Computed values

Σ3(112) grain boundary in Ir with O at interstitial site 1; r2SCAN (our DFT code, on a learned potential's structure); area-specific resistance (ASR) 0.6518 fΩ m²
a Σ17(410) grain boundary in Ir, second form, with Cl in hole 1 and Cl for its roomy atom; LDA (SIESTA, on a learned potential's structure, single-ζ); area-specific resistance (ASR) 0.8978 fΩ m²
Mo Σ13(134) GB + S_Mo (open site); LDA (SIESTA, on a learned potential's structure, single-ζ); area-specific resistance (ASR) 0.9654 fΩ m²
2-fold supercell of a Σ3(112) copper grain boundary containing a monovacancy at the most compressed site; LDA (CP2K, on a learned potential's structure); area-specific resistance (ASR) 0.172 fΩ m²
Σ3(111) Mo bicrystal with O inserted at grain-boundary interstitial site 3 (2× supercell); r2SCAN (our DFT code, on a learned potential's structure); area-specific resistance (ASR) 0.9653 fΩ m²
(10-11) grain boundary in Ru with C at interstitial site 1, in a 2-fold supercell; r2SCAN (CP2K, on a learned potential's structure); area-specific resistance (ASR) 0.5386 fΩ m²
Co Σ5(210) grain boundary co-doped with one H atom in each of voids 2 and 3 and one P atom in place of Co at the compressed site; LDA (SIESTA, relaxed, single-ζ); area-specific resistance (ASR) 0.8382 fΩ m²
a Σ9(221) grain boundary in Cu with O in hole 1 and S for its tight atom, in a 2-fold cell; LDA (SIESTA, on a learned potential's structure, single-ζ); area-specific resistance (ASR) 0.8297 fΩ m²
Σ5 (100) twist grain boundary in Mo with a vacancy at the tight site; LDA (CP2K, on a learned potential's structure); area-specific resistance (ASR) 1.291 fΩ m²
(10-14) GB in Ru (configuration 2) with the two Ru atoms at the expanded and compressed sites removed; LDA (CP2K, on a learned potential's structure); area-specific resistance (ASR) 0.6917 fΩ m²
Σ5(310) GB in W with interstitial B at site 1; LDA (SIESTA, unrelaxed, minimal basis); area-specific resistance (ASR) 0.6577 fΩ m²
a Σ27(115) grain boundary in Rh with F for its roomy atom and F for its tight atom; LDA (CP2K, unrelaxed, basis: double-ζ polarised); area-specific resistance (ASR) 0.6702 fΩ m²
Σ17(410) Cu GB with S_i at site 1; LDA (CP2K, unrelaxed, minimal basis); area-specific resistance (ASR) 0.6443 fΩ m²
Σ3 (112) twin boundary in iridium with silicon replacing the host atom at the crowded site; LDA (SIESTA, on a learned potential's structure, single-ζ); area-specific resistance (ASR) 0.7835 fΩ m²
a Σ11(113) grain boundary in Cu with P in hole 1; r2SCAN (CP2K, on a learned potential's structure); area-specific resistance (ASR) 0.5529 fΩ m²
Σ5(210) GB in Rh with interstitial O at site 1; r2SCAN (our DFT code, on a learned potential's structure); area-specific resistance (ASR) 0.8032 fΩ m²
second configuration of the Σ3(111) grain boundary in copper with interstitial oxygen at site 1 (9-fold cell); LDA (CP2K, unrelaxed, basis: double-ζ polarised); area-specific resistance (ASR) 0.3063 fΩ m²
Σ3 (112) twin boundary in tungsten with sulfur replacing the host atom at the spacious site; LDA (SIESTA, on a learned potential's structure, single-ζ); area-specific resistance (ASR) 1.956 fΩ m²
Σ3(112) grain boundary in Mo with S in hole 1 and C in hole 2 and C in hole 3, in a 3-fold cell; r2SCAN (CP2K, on a learned potential's structure); area-specific resistance (ASR) 1.290 fΩ m²
Σ7(123) GB in Rh; LDA (SIESTA, unrelaxed, basis: double-ζ polarised); area-specific resistance (ASR) 0.4946 fΩ m²
a Σ5(210) grain boundary in Rh with P in hole 1 and its roomy atom taken out; LDA (CP2K, on a learned potential's structure); area-specific resistance (ASR) 0.7542 fΩ m²
6-fold supercell of a Σ3(111) cobalt grain boundary containing a monovacancy at the most compressed site; LDA (SIESTA, unrelaxed, basis: double-ζ polarised); area-specific resistance (ASR) 0.3753 fΩ m²
Ir Σ5(210) GB with interstitial P (site 1) and interstitial B (site 2) in a 2× supercell; r2SCAN (CP2K, on a learned potential's structure); area-specific resistance (ASR) 0.6733 fΩ m²
Cu Σ19(116) GB with C segregated interstitially to sites 1 and 2 and substitutionally to the large-volume site; r2SCAN (CP2K, on a learned potential's structure); area-specific resistance (ASR) 0.4343 fΩ m²
a (10-11) grain boundary in Ru with O in hole 3; LDA (SIESTA, unrelaxed, basis: double-ζ polarised, transmission mesh ang: 130); area-specific resistance (ASR) 0.693 fΩ m²
C-doped Mo Σ13(510) GB (interstitial site 1); LDA (CP2K, unrelaxed, minimal basis); area-specific resistance (ASR) 0.4227 fΩ m²
Σ7 twist (0001) grain boundary in Ru with S in hole 1 and S in hole 2 and S for its roomy atom and S for its tight atom; r2SCAN (our DFT code, on a learned potential's structure); area-specific resistance (ASR) 0.9538 fΩ m²
a Σ11(113) grain boundary in Cu with C in hole 1 and C for its roomy atom and S for its tight atom, in a 5-fold cell; LDA (SIESTA, on a learned potential's structure, single-ζ); area-specific resistance (ASR) 0.6877 fΩ m²
a Σ9(114) grain boundary in Mo with O in hole 1 and C in hole 3; LDA (CP2K, unrelaxed, minimal basis); area-specific resistance (ASR) 0.6582 fΩ m²
Cu Σ5(210) GB model 2 with C_i at site 1, O_i at sites 2 and 3, and C_Cu at the loose site; LDA (CP2K, unrelaxed, minimal basis); area-specific resistance (ASR) 1.093 fΩ m²
Ir Σ9(221) GB + V_Ir (loose site); r2SCAN (our DFT code, on a learned potential's structure); area-specific resistance (ASR) 0.7167 fΩ m²
Σ13(510) boundary in tungsten with boron occupying interstice 1 and silicon replacing the host atom at the loose site; r2SCAN (our DFT code, on a learned potential's structure); area-specific resistance (ASR) 1.275 fΩ m²